Computed values

## (100)-oriented CNZr2 surface (P4/nmm), film 6.5 angstroms in thickness
DFT-PBEsol results
mean distance to the closest neighbouring atom: 2.164 Å
vertical distance between the film's topmost and bottommost nuclei: 4.747 Å
shortest interatomic contact: 2.145 Å

## (10-10)-oriented AuPdSn2 surface (P-3m1), film 14.7 angstroms in thickness
DFT-PBE results
mean distance to the closest neighbouring atom: 2.760 Å
vertical distance between the film's topmost and bottommost nuclei: 13.23 Å
shortest interatomic contact: 2.733 Å

## Sr3AlN3 (P63/m), (0001) surface, 8.0 Å film
DFT-PBEsol results
mean distance to the closest neighbouring atom: 2.156 Å
vertical distance between the film's topmost and bottommost nuclei: 5.544 Å
shortest interatomic contact: 1.858 Å

## (110)-oriented hafnium silicate surface (F-43m), film 11.7 angstroms in thickness
DFT-PBE results
mean distance to the closest neighbouring atom: 1.679 Å
vertical distance between the film's topmost and bottommost nuclei: 11.09 Å
shortest interatomic contact: 1.553 Å

## Pb3S2Se (P-3m1), (10-10) surface, 3.7 Å film
DFT-PBEsol results
mean distance to the closest neighbouring atom: 2.628 Å
vertical distance between the film's topmost and bottommost nuclei: 3.260 Å
shortest interatomic contact: 2.518 Å

## (010)-oriented AlGa2InP4 surface (Cm), film 7.9 angstroms in thickness
DFT-PBE results
mean distance to the closest neighbouring atom: 2.380 Å
vertical distance between the film's topmost and bottommost nuclei: 6.652 Å
shortest interatomic contact: 2.340 Å

## (100)-oriented zinc oxide surface (P4_2/mnm), film 11.2 angstroms in thickness
DFT-PBE results
mean distance to the closest neighbouring atom: 1.931 Å
vertical distance between the film's topmost and bottommost nuclei: 9.021 Å
shortest interatomic contact: 1.871 Å

## (110)-oriented HZO surface (I4_1/a), film 3.5 angstroms in thickness
DFT (LDA) results
mean distance to the closest neighbouring atom: 1.971 Å
vertical distance between the film's topmost and bottommost nuclei: 1.907 Å
shortest interatomic contact: 1.967 Å

## MoN (I4/mmm), (101) surface, 11.0 Å film
DFT-PBE results
mean distance to the closest neighbouring atom: 1.993 Å
vertical distance between the film's topmost and bottommost nuclei: 9.972 Å
shortest interatomic contact: 1.820 Å

## (10-10)-oriented Al2Ga3InSb6 surface (P31m), film 19.7 angstroms in thickness
DFT-PBEsol results
mean distance to the closest neighbouring atom: 2.655 Å
vertical distance between the film's topmost and bottommost nuclei: 18.31 Å
shortest interatomic contact: 2.607 Å

## (11-20)-oriented GaInPSb surface (P3m1), film 6.3 angstroms in thickness
DFT-PBEsol results
mean distance to the closest neighbouring atom: 2.456 Å
vertical distance between the film's topmost and bottommost nuclei: 4.854 Å
shortest interatomic contact: 2.301 Å

## (010)-oriented Ni2Pd3PtSi3 surface (Amm2), film 5.3 angstroms in thickness
DFT-PBEsol results
mean distance to the closest neighbouring atom: 2.308 Å
vertical distance between the film's topmost and bottommost nuclei: 4.119 Å
shortest interatomic contact: 2.241 Å

## (110)-oriented Cu2HfSc surface (P4/mmm), film 4.5 angstroms in thickness
DFT-PBEsol results
mean distance to the closest neighbouring atom: 2.565 Å
vertical distance between the film's topmost and bottommost nuclei: 2.594 Å
shortest interatomic contact: 2.544 Å

## Au3AgIn (P3m1), (11-20) surface, 6.9 Å film
DFT-PBE results
mean distance to the closest neighbouring atom: 2.783 Å
vertical distance between the film's topmost and bottommost nuclei: 5.014 Å
shortest interatomic contact: 2.748 Å

## WGeSi (P4/mmm), (110) surface, 6.9 Å film
DFT-PBEsol results
mean distance to the closest neighbouring atom: 2.545 Å
vertical distance between the film's topmost and bottommost nuclei: 4.880 Å
shortest interatomic contact: 2.477 Å

## (010)-oriented Cd3MgS4 surface (P2_1/m), film 3.8 angstroms in thickness
DFT-PBEsol results
mean distance to the closest neighbouring atom: 2.447 Å
vertical distance between the film's topmost and bottommost nuclei: 2.194 Å
shortest interatomic contact: 2.393 Å

## (11-20)-oriented cadmium silicon phosphide surface (R3m), film 3.9 angstroms in thickness
DFT-PBEsol results
mean distance to the closest neighbouring atom: 2.249 Å
vertical distance between the film's topmost and bottommost nuclei: 2.982 Å
shortest interatomic contact: 2.161 Å

## (100)-oriented FeNiSi2 surface (P2_1), film 8.9 angstroms in thickness
DFT-PBE results
remark: doubtful
mean distance to the closest neighbouring atom: 2.318 Å
vertical distance between the film's topmost and bottommost nuclei: 7.278 Å
shortest interatomic contact: 2.285 Å

## (100)-oriented AsInLaZn2 surface (P4/nmm), film 4.7 angstroms in thickness
DFT-PBE results
mean distance to the closest neighbouring atom: 2.799 Å
vertical distance between the film's topmost and bottommost nuclei: 2.892 Å
shortest interatomic contact: 2.680 Å

## AuSn, (10-10) film, about 8 Å thick, with Ag for the outermost Sn
DFT-PBEsol results
mean distance to the closest neighbouring atom: 2.707 Å
vertical height h between the lowest and highest atoms: 5.075 Å
shortest interatomic distance between a substituted site and the remainder of the film: 2.705 Å

## LuNi2B2C (I4/mmm), (100) surface, 6.8 Å film
DFT (LDA) results
mean distance to the closest neighbouring atom: 1.799 Å
vertical distance between the film's topmost and bottommost nuclei: 5.318 Å
shortest interatomic contact: 1.448 Å

## (001)-oriented rock-salt hafnium nitride surface (Fm-3m), film 13.6 angstroms in thickness
DFT-PBE results
mean distance to the closest neighbouring atom: 2.214 Å
vertical distance between the film's topmost and bottommost nuclei: 11.49 Å
shortest interatomic contact: 2.119 Å

## (001)-oriented PtSiSr surface (P2_13), film 9.8 angstroms in thickness
DFT-PBE results
mean distance to the closest neighbouring atom: 2.590 Å
vertical distance between the film's topmost and bottommost nuclei: 8.413 Å
shortest interatomic contact: 2.297 Å

## (11-20)-oriented AlInN3Y surface (P3m1), film 8.1 angstroms in thickness
DFT-PBEsol results
mean distance to the closest neighbouring atom: 2.047 Å
vertical distance between the film's topmost and bottommost nuclei: 6.930 Å
shortest interatomic contact: 1.863 Å